{"compound": "CH₃C(CH₃)NH(ads) on Mo(321)", "method": "detailed balance with unit sticking on r2SCAN+rVV10//rev-vdW-DF2", "remark": "the same calculation in rev-vdW-DF2 missed its lab check on binding energies", "log10 of the desorption rate constant in s⁻¹ (200 °C)": -9.4, "log10 of the desorption rate constant in s⁻¹ (300 °C)": -4.7, "log10 of the desorption rate constant in s⁻¹ (400 °C)": -1.4}
{"compound": "chd ligand (1,3-cyclohexadiene) bound to the Ru(10-15) surface", "system": "chd: 1,3-cyclohexadiene", "method": "detailed balance with unit sticking on rev-vdW-DF2", "remark": "this method missed its lab check on binding energies", "log10 of the desorption rate constant in s⁻¹ (200 °C)": -14.5, "log10 of the desorption rate constant in s⁻¹ (300 °C)": -8.9, "log10 of the desorption rate constant in s⁻¹ (400 °C)": -5.0}